Computed values

ωB97X-D3(BJ) run on transition state of the gas-phase ligand exchange SiH(N(CH3)2)3 + BH3 → SiH2(N(CH3)2)2 + BH2N(CH3)2, singlet path finished: B-N distance (forming bond) = 1.49 Å, B-N Mayer bond order (forming bond) = 0.95
B3LYP-D4/C-PCM run on the second transition state in the aqueous cleavage of the B-N bond of B(NH2)(OH)-NHB(NH2)2 (a cluster model of boron nitride) by H3PO4, 3 further explicit waters, etchant at 1 mol/L, associative path; at this point: 2 H transfers finished: B-N distance (bond to the leaving group) = 1.527 Å, magnitude of the imaginary frequency = 504 cm-1